Computed values

- Sr3Zn2Sn2 (Immm): r²SCAN shear modulus 25.7 GPa, Young's modulus 62.9 GPa, Poisson ratio 0.23, density 4.83 g/cm³, hydrostatic bulk modulus 37.8 GPa, universal anisotropy index 0.29